DFT results

[Boltzmann equation in r²SCAN, with Rh's mass set to 27] RhBO₃ [No. 167], temperature: 300, mass of: Rh, mass: 27.0: Tr(κph)/3 at T = 300 K from the phonon Boltzmann equation at the r2SCAN level, with one atomic species assigned a different mass = 72.23 W/(m K), maximum directional κL at 300 K from the r2SCAN phonon Boltzmann transport equation with one element's mass modified = 75.76 W/(m K), smallest principal component of the lattice thermal conductivity tensor at 300 K from the Boltzmann transport equation with r²SCAN and a modified mass for one element = 70.47 W/(m K), r2SCAN-BTE phonon thermal conductivity anisotropy factor (highest/lowest direction) at 300 K after changing the atomic mass of one element = 1.08, orientationally averaged lattice thermal conductivity κl at 300 K with monoisotopic elements and mass substitution on one species (Peierls–Boltzmann equation, r2SCAN) = 73.55 W/(m K), average frequency-normalised phonon broadening at 300 K from Boltzmann transport in r2SCAN with a modified mass for one element = 0.34 %
[r²SCAN] LiLuPt3Be13 [P3m1]: ΔHf = -0.47 eV atom⁻¹
[r²SCAN+rVV10] Be₄MgSe₅ [No. 4]: r2SCAN-BTE κl ∥ a at 300 K = 22.85 W/(m K), lattice thermal conductivity along the b axis at 300 K (BTE, r2SCAN) = 25.86 W/(m K), c-axis lattice thermal conductivity at 300 K from the Boltzmann transport equation with r2SCAN = 21.09 W/(m K), thermal-conductivity-weighted median phonon mean free path at 300 K from r2SCAN BTE calculations = 231.8 nm, lattice contribution to the thermal conductivity at 300 K (directional average, single isotope per element, r2SCAN + BTE) = 26.92 W/(m K), τ_4ph⁻¹/τ_tot⁻¹ for heat-carrying modes (r2SCAN-BTE, T = 300 K) = 5.5 %
[r²SCAN] LiNbIr8 [Cm]: net spin moment = 0.00 μ_B/atom
[r²SCAN+rVV10] MgNaKGeO₄ [No. 29]: cell volume per atom = 13.8 A^3/atom
[HSE06] Y₄C₃ [No. 220]: net spin moment = 0.00 μ_B/atom
[r²SCAN+U] MoLuO₄ [No. 15]: cell volume per atom = 11.7 A^3/atom
[r²SCAN] TiNb2C3 [I41/amd]: net spin moment = 0.00 μ_B/atom
[HSE06] K3SrScTi3O10 [Pm]: calculated fundamental gap including spin–orbit effects = 4.98 eV
[PBEsol] CdTi₃N [No. 221]: ΔHf = -0.92 eV atom⁻¹
[TASK] Nb₁₃LiO₃₃ [No. 12]: calculated TASK band gap indirectness (E_dir − Eg) = 0.42 eV
[r²SCAN+rVV10] PdS [No. 131]: shear modulus μ = 20 GPa, Young modulus = 56 GPa
[phonons alone in r²SCAN, at 300 K] Ga₆RhCo [No. 65], spin-orbit: if heavy: electron-phonon resistivity ρe-ph at T = 300 K = 152.49 uOhm cm, r2SCAN electron mean free path at 300 K, including any spin-orbit correction = 2.8 nm
[HSE06] Nb₃LaO₆ [No. 182]: ΔHf = -2.87 eV atom⁻¹
[r²SCANh] SnCdK₂TeSeS₂ [No. 1]: calculated bandgap energy = 2.62 eV
[r²SCAN] W2N [P63/mmc]: cell volume per atom = 12.1 A^3/atom